Computed values

silicon (space group Fd-3m) substitutionally doped with tellurium to 3.9×10²⁰ atoms/cm³ (0.781 atomic percent), periodically doped with neutral impurities, r2SCAN cell parameters from before doping, excluding SOC
functional: LAK on r²SCAN geometries
remark: not checked against measurements
εF − εc for the undoped host with a jellium background at matched electron concentration: 0.233 eV

rutile SnO2, B substituting for Sn (B(Sn))
functional: DFT-r2SCAN
QTAIM charge of the B atom with the defect in the +3 charge state: 2.42 e
QTAIM charge of the B atom with the defect in the +2 charge state: 2.43 e
QTAIM charge of the B atom with the defect in the -1 charge state: 2.43 e

the gas-phase reaction GeCl2(NH2)2 → GeCl2(NH2) + NH2
functional: r²SCAN-D4//PBE0-D3(BJ)
remark: not checked against measurements
DH_298 (bond dissociation enthalpy): 328.7 kJ/mol

single gas-phase pair of neutral He and I atoms, spin treatment: unrestricted, state: lowest found
functional: scalar-relativistic r²SCAN
⟨S²⟩ value at R = 0.35 Å: 0.75
⟨S²⟩ value at R = 0.4 Å: 0.75
⟨S²⟩ value at R = 0.45 Å: 0.75
⟨S²⟩ value at R = 0.5 Å: 0.75
⟨S²⟩ value at R = 0.6 Å: 0.75
⟨S²⟩ value at R = 0.7 Å: 0.75

P42/nmc-phase HfO2 whose cation sites are 12.5% Sc and whose anion sites are 6.25% F, fully relaxed Hf28Sc4O60F4 supercell, one special quasi-random structure
functional: DFT-r2SCAN
remark: not checked against measurements; the tetragonal cell is distorted, and is tetragonal only on average
mean optical dielectric constant: 4.55

orthorhombic NiMo3B3 [No. 63], r2SCAN-optimized geometry with lattice parameters a < b < c
functional: LAK
ρλ along the a axis at constant λ: 15.3 ×10⁻¹⁶ Ω m²
resistivity–mean free path product for transport along b, constant-λ approximation: 13.4 ×10⁻¹⁶ Ω m²
ρ₀λ product along c (constant mean free path approximation): 14.8 ×10⁻¹⁶ Ω m²
ρ×λ figure of merit (constant mean free path, from the isotropic average of the conductivity tensor): 14.4 ×10⁻¹⁶ Ω m²

cubic CoSi2 [No. 225], freestanding 0.61-nm-thick (111)-oriented thin film, 6 atomic planes, both sides ending in Si 0.77 Å above the adjacent Co plane as cut, ordered Cl overlayer adsorbed on the upper side at 8.2 atoms nm⁻², current in the [10-1] direction at 300 K
functional: DFT-r2SCAN
remark: not checked against measurements
ballistic-limit G/W: 4.04 G₀/nm
ballistic conductance normalised to cross-sectional area: 0.510 ×10¹⁵ S/m²
ballistic conductance per unit area relative to bulk: 0.639
conductivity relative to bulk at the same constant relaxation time: 0.617
ballistic conductance normalised by that of the bare film for the same transport direction: 0.480

monoclinic Al7BN8 [No. 8], interstitial Cl atom (Cl(i)), ordered phase of the alloy, optimal growth conditions for incorporation, Cl chemical potential -1.63 eV relative to its elemental reference
functional: r²SCAN with HSE06 band edges
remark: a lower state may be missing; the host itself is unstable; the chemical potentials are unsure; not checked against measurements
formation energy at the VBM for charge state -1: 8.03 eV

the aqueous cleavage of the Ge-O bond of Ge(OH)3-OSiH3 (a cluster model of SiGe's oxide) by NH3, 3 further explicit waters, etchant at 1 mol/L, associative path
functional: ωB97M-V/SMD//B3LYP-D4
remark: this method missed its lab check
Gibbs free energy of the reactant complex relative to the separated reactants at 25 °C: 28.9 kJ/mol
activation free energy from the separated reactants to the first transition state (Ge–N bond formation) at 25 °C: 36.5 kJ/mol
ΔG(INT1, adduct) at 25 °C relative to separated reactants: 10.4 kJ/mol
Gibbs free energy change ΔG on going from the separated reactants to the second TS (Ge–O bond formation) at 25 °C: 30.7 kJ/mol
G(INT2, adduct) − G(separated reactants) at 25 °C: 28.9 kJ/mol
free energy of the third transition state (2 hydrogen transfers) relative to the isolated reactants at 25 °C: 66.0 kJ/mol

wurtzite CdS, interstitial Al atom (Al(i))
functional: r²SCAN+rVV10 with HSE06 band edges
remark: a lower state may be missing; the guest may have taken a host atom's site; an unsure finite-size correction; a charge may not be stable; such peaks were too low in GaN
vertical emission energy for radiative hole capture by the +2 state: 0.97 eV

reaction HfOCl(g) + e⁻ → HfCl⁺(g) + O(g) + 2e⁻
functional: PBE0-D3(BJ)//ωB97X-D3(BJ)
remark: not checked against measurements
0 K thermochemical limit for the reaction: 14.45 eV

substitutional Si (on Ti) at the (113) twin interface in Strukturbericht C54 TiSi2, 1.4 solute atoms per nm², axes named a < b < c
functional: r²SCAN + Landauer transport
remark: this method missed its lab check on pure metals' clean boundaries; may not be converged
solute contribution to the specific grain boundary resistance: 0.35 fΩ m²
RA product: 2.02 fΩ m²
average probability of electron reflection: 54.9 %
Landauer conductance per unit area: 0.2713 ×10¹⁵ S/m²

the reaction SiF3CH3* → CH3* + SiF3* on Ni/Si-terminated NiSi(111)
functional: optB88-vdW//rev-vdW-DF2
remark: the same calculation in rev-vdW-DF2 missed its lab check
activation energy (Ea) relative to the adsorbed reactant state: 1.66 eV
transition-state energy relative to the gas-phase reactant: 1.26 eV

gaseous WF4(NH2), name: amidotetrafluorotungsten
functional: binary-encounter-Bethe (BEB) theory on Hartree-Fock orbitals with an ωB97M-V threshold
remark: not checked against measurements; Hartree-Fock's electronic state may differ from DFT's
rate coefficient for ionization by electron impact (Maxwell–Boltzmann distribution, k_BT_e = 2 eV): 8.3e-17 m³/s
rate coefficient for ionization by electron impact (Maxwell–Boltzmann distribution, k_BT_e = 3 eV): 7e-16 m³/s
rate coefficient for ionization by electron impact (Maxwell–Boltzmann distribution, k_BT_e = 5 eV): 5.7e-15 m³/s
rate coefficient for ionization by electron impact (Maxwell–Boltzmann distribution, k_BT_e = 10 eV): 4.1e-14 m³/s

NiAs-type SnIr [No. 194], relaxed using the r2SCAN functional
functional: PBEsol + Boltzmann transport with a constant mean free path
remark: the same calculation in r2SCAN missed its lab check; a component's sign depends on the scattering that is assumed
normal Hall coefficient at 295 K (low field along a, negative for n-type conduction): -0.855 ×10⁻¹⁰ m³/C
initial slope dρ_H/dB of the ordinary Hall resistivity at 295 K for B ∥ c (negative if electron-like): -1.03 ×10⁻¹⁰ m³/C
295 K ordinary Hall coeff. (low field, avg. over directions, − for electrons, + for holes): -0.915 ×10⁻¹⁰ m³/C

orthorhombic Si2N2O [No. 36], N–H defect pair (N(O)–H(i)), charge -1, spin 1/2, about Cs symmetry, nucleus: O with 2 Si at 1.62 Å, 3.44 Å from the atom with the most spin
functional: r²SCAN on HSE06 geometries
remark: this charge is never the stable one
¹⁷O quadrupole coupling constant: -5.09 MHz
spin-up minus spin-down electron count in the atom's Voronoi cell: 0.064 electrons